formula	symmetry	case	theory	remark	result
Pb4SiGe3	P3m1	-	AM05	-	DOS near E_F (about ±0.2 eV) 0.168 states/eV per atom
HgMg₃Te₄	Amm2, no. 38	-	PBEsol	doubtful	relative permittivity ε_r (electronic contribution, averaged over directions) 7.348; directionally averaged long-wavelength refractive index 2.711
Sc₃AlO	Pm-3m, no. 221	-	PET-OMAD-S (machine-learned potential)	-	bulk modulus K 97 GPa
ScHf₃Nb₂	P-62m, no. 189	-	LDA	-	DOS near E_F (about ±0.2 eV) 1.245 states/eV per atom
cadmium germanium nitride (CdGeN₂)	I-42d, no. 122	biaxially strained by +1.6% in the (001) plane	HSE06	-	calculated minimum direct energy gap 1.955 eV
CsSnGaF₆	P1, no. 1	[001] axis strained by -3.6%, remaining dimensions unchanged	CAM-B3LYP	doubtful: this method may have relaxed the cell to another structure than the given one	calculated band gap E_g 8.6 eV
Ba₂Sr₂AsSbI₂	P2/m, no. 10	-	PBEsol	-	elastic Debye temperature θ_D 170.4 K
MgRuGa	Pmmm, no. 47	+2.4% biaxial strain in (100), no Poisson relaxation	SG4	-	DOS near E_F (about ±0.2 eV) 0.687 states/eV per atom; average electron speed at the Fermi level 4.115 10⁵ m/s; E_strained − E_unstrained 12.88 meV per atom; average in-plane stress (tensile positive) 4.629 GPa
MgHgSn₂P₄	I-4, no. 82	uniaxial strain ε = +1.6% along [001]	HSE06	without LO-TO splitting	highest-frequency Γ mode without LO–TO splitting 366 cm⁻¹
HgZn₄Se₃Te₂	R3m, no. 160	-	HSE06	-	calculated minimum direct energy gap 0.370 eV
Zr2Ti2GeSi	P4mm	+2% biaxial strain in the (001) plane	HISS	-	calculated band gap E_g 0.0 eV
LaTiPt₂Zn	I-4m2, no. 119	biaxially strained by +1.5% in the (100) plane	LDA	-	calculated band gap E_g 0.0 eV
HfAu	P4/nmm	-	PET-OMAD-S (machine-learned potential)	-	volume per atom 19 Å³ per atom
hcp silver	P6₃/mmc, no. 194	applied [0001]–[11-20] shear of +2.25%	HSE06	-	wavenumber of the lowest-lying optical phonon at the Brillouin zone centre (negative if imaginary) 68.77 cm⁻¹
Al₂AsSb	Pmn2₁, no. 31	under 4.5 GPa pressure	r²SCAN	-	wavenumber of the lowest-lying optical phonon at the Brillouin zone centre (negative if imaginary) 42.24 cm⁻¹; orientation-averaged phonon thermal conductivity at room temperature 31.93 W m-1 K-1; isotropic average of the lattice thermal conductivity tensor at room temperature in the absence of isotopic disorder 32.44 W m-1 K-1
MgCoGa	I4mm	-	HISS	-	magnetic moment 0.5 μB/atom
CrIr3	Pm-3m	-	AM05	-	volume per atom 13 Å³ per atom
YLuH₄	P4/nmm, no. 129	2:2 superlattice	MACE-MPA-0 (machine-learned potential)	-	formation energy from the elements -0.8 eV atom⁻¹
AuBiS₂	R-3m, no. 166	biaxially strained by +1.5% in the (0001) plane	PET-OMat-S (machine-learned potential)	-	volume per atom 30 Å³ per atom
MgLa₂SiO₆	I4/m, no. 87	biaxially strained by +2.4% in the (001) plane	MACE-MPA-0 (machine-learned potential)	-	volume per atom 12 Å³ per atom
Hg2SeTe	R3m	+1.5% biaxial strain in the (11-20) plane	PBEsol	without LO-TO splitting	highest-frequency Γ mode without LO–TO splitting 162 cm⁻¹
CsRbGeBr4	I4mm	-	LDA	-	volume per atom 35 Å³ per atom
AlB2-type niobium diboride	-	-	vdW-DF3-opt2	-	wavenumber of the lowest-lying optical phonon at the Brillouin zone centre (negative if imaginary) 421.7 cm⁻¹
wurtzite BP	P63mc	-1.2% uniaxial strain along [0001]	GFN1-xTB (tight binding)	-	E_strained − E_unstrained 2.255 meV per atom; σ (uniaxial, tension positive) -5.088 GPa